Calculated properties

Formula & Symmetry & Case & Functional & Remark & Result \\
\hline
Hf$_4$TiMo & Amm2, #38 & at 8 GPa & r2SCAN & - & longest distance from Mo to its first shell of neighbours 2.886 Å; change in volume -5.843 % \\
MgCd$_2$HgS$_4$ & P3m1, #156 & - & TM & - & energy of formation -0.70 eV/atom \\
C$_2$H$_6$Mg & P2$_1$/c, #14 & - & GLLB-SC & doubtful & hole mass (harmonic mean over directions) 2.651 m_e \\
Ti$_5$Pd & P4/mmm, #123 & +1.6% uniaxial strain parallel to [001] & r2SCAN & - & density of states within about 0.2 eV of the Fermi level 1.129 states/eV per atom; energy relative to the unstrained cell 1.052 meV/atom; uniaxial stress, positive in tension 1.352 GPa \\
PbZn5Se4Te2 & P3m1 & - & HSE06 & - & theoretical band gap 0.59 eV \\
Hf$_4$TiSe$_5$Te$_5$ & P3m1, #156 & +0.75% uniaxial strain parallel to [1$\bar{1}$00] & r2SCAN+rVV10 & - & lattice constant a 3.837 Å; lattice constant c 32.51 Å; density 7.222 g/cm³; mean distance to the nearest neighbour 2.730 Å; shortest distance from Se to its first shell of neighbours 2.570 Å; longest distance from Se to its first shell of neighbours 2.690 Å \\
GeBiSbTe4 & - & sheet & LDA & doubtful & electron affinity 5.10 eV \\
Mo$_2$NiPt & Pmm2, #25 & - & HSE06 & - & theoretical band gap 0.00 eV \\
C$_{15}$H$_{10}$Se$_2$ & P$\bar{1}$, #2 & - & r2SCAN & doubtful: it includes the strain energy of another functional's geometry & energy of formation 0.04 eV/atom \\
HfZrTi2Cr2Ru2 & P-4m2 & - & PBEsol & without LO-TO splitting & top optical phonon 245 cm-1 \\
ScAu$_2$O$_4$ & I4$_1$/a, #88 & - & PBEsol & - & volume 11.7 Å³/atom \\
BaCaMg$_4$Bi$_4$ & Cmme, #67 & - & PET-MAD-S 1.6 (machine-learned potential) & - & shear modulus (Hill average) 9.62 GPa; Young's modulus (Hill average) 26.52 GPa; Poisson's ratio (Hill average) 0.378; longitudinal speed of sound in a polycrystal 2.873 km/s; transverse speed of sound in a polycrystal 1.273 km/s; elastic Debye temperature 136.1 K \\
Pd3ZnO6 & Cmmm & -1.5% uniaxial strain along [010] & r2SCAN & - & onset of strong absorption (10 per μm) 1.504 eV; reflectance at 589 nm 44.80 %; refractive index at 589 nm 4.041; extinction coefficient at 589 nm 1.968; refractive index at 193 nm 1.516; extinction coefficient at 193 nm 1.594 \\
SrYAgSe$_3$ & Cmcm, #63 & +1% equibiaxial strain in (100) & r2SCAN & - & lattice constant a 4.160 Å; lattice constant b 13.96 Å; lattice constant c 10.81 Å; density 5.513 g/cm³; mean distance to the nearest neighbour 2.748 Å; shortest distance from Y to its first shell of neighbours 2.910 Å \\
TiZnAl & P6$_3$/mmc, #194 & uniaxial ε_[1$\bar{1}$00] = +2%, ε$_⊥$ = 0 & LDA & doubtful & density of states within about 0.2 eV of the Fermi level 0.511 states/eV per atom \\
IrNiP & P4/nmm & - & MACE-MPA-0 (machine-learned potential) & - & energy of formation -0.37 eV/atom \\